DFT results

HfWSe4 (No. 10)
functional: r²SCAN+rVV10
density of states within about 0.2 eV of the Fermi level: 0.512 states/eV per atom
shear modulus (Hill average): 29.30 GPa
Young's modulus (Hill average): 70.77 GPa
Poisson's ratio (Hill average): 0.208

ordered Sc4Pt2CuZn0.5Cd0.5 (No. 10)
functional: r2SCAN meta-GGA
lattice constant a: 8.072 Å
lattice constant b: 4.670 Å
lattice constant c: 8.083 Å
density: 8.344 g/cm³
mean distance to the nearest neighbour: 2.806 Å
β of the conventional cell: 109.3 °

Fe6Co2PtNi (No. 99)
functional: mBEEF
density of states within about 0.2 eV of the Fermi level: 0.444 states/eV per atom
spin polarisation near the Fermi level: -41.18 %
largest spin moment on one atom: 3.148 μB

rock-salt PbTe, applied [110]–[001] shear of +2.4%
functional: r2SCAN meta-GGA
calculated smallest direct gap: 1.069 eV
measured: unstrained PbTe (rocksalt, Fm-3m): smallest direct gap 0.32 eV (300 K)